{"compound": "hydrogen-free a-SiOC containing 9 at.% carbon (Si42C10O64 cell)", "system": "reaction Si-C + H2S → Si-SH + H-C of one molecule with one Si-C bond, for a single site chosen for its low-energy transition state, bond length 1.94 Å, the Si under attack bound to 3 O and 1 C and the departing C to 4 Si, Si–C–Si angles to the bond 106°, 110° and 114°", "method": "PBE0-D3(BJ) on r²SCAN+rVV10 geometries", "remark": "the same calculation in r2SCAN+rVV10 missed its lab check on reaction energies; the glass is a bond-switching model", "reaction energy (from the free gas and the empty glass, negative if favourable) [eV]": -0.43}
{"compound": "SiCl3N(CH3)2 adsorbed on the (010) surface of NiSi with mixed Ni/Si termination (lattice parameters b < a < c)", "method": "rev-vdW-DF2", "remark": "this method missed its lab check on binding energies", "harmonic free energy of adsorption at 10 Pa (200 °C) [eV]": 0.67, "harmonic free energy of adsorption at 10 Pa (300 °C) [eV]": 0.93, "harmonic free energy of adsorption at 10 Pa (400 °C) [eV]": 1.20}
{"compound": "a-InGaZnO (In:Ga:Zn = 3:1:1)", "system": "O atom (bonded to 3 In and 1 Zn; 3.80 Å from the defect) at an O vacancy (charge 0; the missing O was bonded to 2 In and 2 Zn; nearest metals Zn at 1.6 Å, Zn at 1.8 Å, In at 1.8 Å, In at 2.5 Å and Zn at 3.7 Å)", "method": "HSE06 on r²SCAN geometries", "remark": "such values missed their lab check; a learned potential made the glass", "quadrupole coupling C_Q of ¹⁷O [MHz]": -1.62}
{"compound": "the aqueous reaction CH3C(O)OOH + H16GeO2Si9 (SMILES O[Si]1(O)[SiH]2[SiH2][SiH]3[SiH2][SiH]([SiH2]2)[SiH2][GeH]1[SiH2]3) → CH3COOH + H16GeO3Si9 (SMILES O[Si]1(O)[O][GeH]2[SiH2][SiH]3[SiH2][SiH]([SiH2][SiH]1[SiH2]3)[SiH2]2)", "system": "undissociated molecules at 1 mol/L in pure water, no explicit solvent", "method": "PBE0-D3(BJ)/SMD//B3LYP-D4", "remark": "checked against only a few measurements", "Gibbs energy of reaction at 25 °C [kJ/mol]": -425.8}